In₄GaAsSb₄(100) [I4̄m2], 9.0 Å slab by r2SCAN meta-GGA => surface energy 0.5 J/m²
PuSb2 [Cmce], (110) surface, 6.5 Å film by DFT (PBEsol) => surface energy 0.8 J/m²
GeSiCSn(010) [Pmm2], 13.2 Å slab by DFT (PBEsol) => surface energy 1.0 J/m²
Sr-Pd-Ga compound Sr₂PdGa₁₀ [I4/mmm], (101) surface, 4.3 Å slab by DFT (PBEsol) => surface energy 0.9 J/m²
Hf₂CrB₆ (hafnium chromium boride) [P6/mmm], (101̄0) surface, 9.2 Å slab by DFT (PBEsol) => surface energy 3.3 J/m²
Zr₂VSi₂ (zirconium vanadium silicide) [P4/mbm], (100) surface, 13.3 Å slab by DFT (PBEsol) => surface energy 2.6 J/m²
Sr-Pt-In compound SrPtIn [Pnma], (010) surface, 9.1 Å slab by HSE06 hybrid DFT (remark: doubtful: it includes the strain energy of another functional's geometry) => surface energy 0.8 J/m²
Sc₂In₂GaN₅ (scandium indium gallium nitride) [C2/m], (100) surface, 18.4 Å slab by PET-OMat-S+D3(BJ) (machine-learned potential) => surface energy 2.8 J/m²